Simulation summary

compound & case & method & remark & electromechanical coupling factor kt² [%] \\
\hline
wurtzite AlN with 4.17% Be and 4.17% Ti on the cation sublattice & zero external stress, random alloy modelled by one Al44Be2Ti2N48 SQS & LDA & the same calculation in r2SCAN+rVV10 missed its lab check & 8.5 \\
wurtzite AlN with In on 8.33% of the cation sites and Gd on 8.33% of the cation sites & stress-free, one quasi-random Al40In4Gd4N48 cell & r2SCAN+rVV10 & this method missed its lab check & 6.7 \\
wurtzite ZnS alloyed with Cd at 16.7% of the cation sites & zero external stress, random alloy modelled by one Zn40Cd8S48 SQS & r²SCAN & not checked against measurements & 0.5 \\
wurtzite GaN with 16.7% Sr and 16.7% Sn on the cation sublattice & zero external stress, random alloy modelled by one Ga32Sr8Sn8N48 SQS & r2SCAN+rVV10 & not checked against measurements; the gap is narrow, which makes responses unsure; linear only in small strains; functionals disagree widely & 0.3 \\